Q: What does RPBE on rescaled r2SCAN geometries give for I at an interstitial site in PtAl2 (space group Fm-3m, No. 225) (ground-state site, kick-out geometry with I on the Pt site, I neighbors: 8 Al and 1 Pt, matrix Pt shifted off-lattice, I source: HI, by-product: H2) (remark: not checked against measurements; the lowest interstitial has a host atom off its site, which may take a high barrier to reach; in the undisturbed crystal it would dissolve less, bind to vacancies much more strongly and perhaps move faster)?
A: The energy of solution ΔE_sol (ZPE not included) is 2.52 eV and the E_sol incl. r2SCAN ZPE is 2.54 eV.

Q: What does LDA give for Al-doped polar orthorhombic Hf0.25Zr0.75O2 (Pca2₁) with Al on 6.25% of cation sites and charge-compensating vacancies on 1.56% of O sites (no applied stress, one quasirandom Zr23Hf7Al2O63 supercell, single-domain homogeneous reversal, Pbcm-mediated, O crossing from one side of the cation planes to the other) (remark: not checked against measurements)?
A: The polarization switching barrier is 128.3 meV per formula unit, the ΔE between final and initial polarization states, E_final − E_initial, with dopants kept on their original sites is 12.7 meV per formula unit and the P_sp (half the switching charge along c) is 72.1 μC cm⁻².

Q: What does PBEsol on HSE06 geometries give for Mg on Si's site next to O on C's site in 4H-SiC (space group P63mc) (4H polytype, charge +1, spin 1/2, on the hexagonal site of C and the quasi-cubic site of Si, about C1 symmetry, nucleus: Si with 4 C at 1.85 to 1.89 Å, 1.85 Å from the atom with the most spin, the higher in isotropic coupling's size of 2 such) (remark: the isotropic part lacks core polarization)?
A: The isotropic HFCC of ²⁹Si is 15.3 MHz and the ²⁹Si dipolar hyperfine coupling T (A∥ = a_iso + 2T) is -0.72 MHz.

Task: estimate the DD-r2SCAN result for an oxygen–silicon divacancy in α-quartz SiO2 (charge-state-specific ground-state geometry) (remark: depends on the cell's size; not checked against measurements).
Answer: Ω_rel at q = 0 -29.6 Å^3, rate of change of formation energy with (001) in-plane biaxial tensile strain at charge 0 -90 meV/%, dE_f/dε for uniaxial stress ∥ [100] (ε > 0 in tension, q = 0, min. over orientations) -122 meV/% and maximum ∂E_form/∂ε over orientations, uniaxial tension along [100] with lateral relaxation, charge state 0 87 meV/%

Q: What does r2SCAN give for Bi on Si's site next to interstitial Si in diamond cubic Si (space group Fd-3m) (net spin 0 μB at charge +1 and 1 μB at charge 0, in a metastable form at charge +1) (remark: it has rearranged away from the named sites; such barriers missed their lab check, and real ones can be far lower)?
A: The E_b,p (classical, CC diagram, q = 0 before capture) is 0.03 eV and the nonradiative hole capture barrier in the Marcus approximation, charge state 0 before capture is 0.02 eV.

Q: What does r2SCAN ΔSCF on r2SCAN+rVV10 geometries give for a C atom (bonded to 3 H and Si; C-Si 1.87 Å) of intact adsorbed SiMe3(NMe2) on pristine β-Si3N4(10-10) (coverage = 0.76/nm2) (remark: not checked against measurements; a bond of the surface opens)?
A: The ΔE_B(C 1s) relative to C bound to one Si and 3 H in gaseous (CH3)3SiN(CH3)2 is 1.15 eV, the initial-state contribution to ΔE_B(C 1s), referenced to the C site with one Si and 3 H neighbors in (CH3)3SiN(CH3)2(g) is 1.98 eV and the screening part of the carbon 1s core-level shift measured from C with 3 H and one Si as bonded neighbours in SiMe3(NMe2) vapour is -0.83 eV.

Task: estimate the LAK on r2SCAN geometries result for an O atom (bonded to 1 Ga and 2 Zn; 3.86 Å from the defect) at interstitial H (charge +1; as a hydroxyl; nearest metals Zn at 2.4 Å, Zn at 2.5 Å, Zn at 2.5 Å, Ga at 3.0 Å and Zn at 3.0 Å) in a-GaZnO (Ga:Zn = 1:1) (remark: such values missed their lab check; a learned potential made the glass).
Answer: nuclear quadrupole coupling constant C_Q of ¹⁷O 4.86 MHz

Task: estimate the ωB97M-V//r2SCAN+rVV10 result for the ligand transfer F* + Si(CH3)4 → CH3* + SiF(CH3)3, which hands CH3 to a top In atom (originally bonded to 3 O and 3 F) on fluorinated bixbyite In2O3(111), with 3.4 F per nm² (1.78 nm² cell) (remark: r2SCAN+rVV10 missed its lab check on barriers; the reagent may bind far more strongly at the surface's O).
Answer: activation energy E_a, referenced to the adsorbed state 1.59 eV and effective barrier including desorption, defined as the largest rise from any state to a later state 1.59 eV